Computed values

1. Sr4MnCuO6 in C2/m: DFT (LDA) (remark: doubtful: it includes the strain energy of another functional's geometry) ΔH_f -2.6 eV per atom
2. BaP4 in P21/c: DFT-r2SCAN volume per atom 28 A^3/atom